compound	symmetry	case	theory	remark	result	measured
Hf15PbGe16	Cm, monoclinic	-	r²SCAN	-	enthalpy of formation -0.55 eV/atom	-
BaMo3Se3	P63/m	(10-10) surface	r²SCAN	-	surface energy 0.38 J/m²	-
BiSc3(BO3)4	R32, rhombohedral	-	HSE	-	enthalpy of formation -2.85 eV/atom	-
Sr7CoRh8Te8O48	P1, triclinic	-	HSE	-	calculated bandgap energy 1.65 eV	-
V3Si2O8	Cmce, orthorhombic	-	r²SCAN+rVV10	-	maximum atomic magnetic moment μ_max 1.75 Bohr magnetons; saturation magnetisation μ_0M_s 0.00 T; energy by which FM order is favored over the best competing order -124 meV per magnetic atom	-
GdNbO4	I41/a	(001) surface	HSE06, as a correction to r²SCAN	-	electron affinity χ calculated with HSE06 2.85 eV; ionisation potential at the HSE06 level 8.39 eV	-
NaZr2Cl6F2	Immm, orthorhombic	-	r²SCAN+rVV10	-	shear modulus G 12 GPa; Young's modulus E 31 GPa	-
ScPt5Si	P4/mmm, tetragonal	-	r²SCAN	-	V/N 15.7 Å³/atom	-
manganese(III) fluoride	C2/c, monoclinic	-	r²SCAN+U	-	D_calc 3.67 g/cm3	density 3.701 g/cm³ (monoclinic, VF3 type, powder, 291 K, X-ray diffraction)
PbS3	P21/m, monoclinic	-	r²SCAN+rVV10	-	V/N 25.4 Å³/atom	-
(0001)-oriented LiNi2Cu3 surface	R-3m, rhombohedral	-	RPBE	relaxed again to a volume 9% larger than its try's	RPBE-calculated oxygen adsorption energy ΔE_O* 0.475 eV; ΔE_OOH* (RPBE) 3.15 eV; ΔE_O* − ΔE_OOH* from RPBE -2.68 eV	-
Sr2AlNbO6	Fm-3m	-	r²SCAN	-	V/N 11.8 Å³/atom	-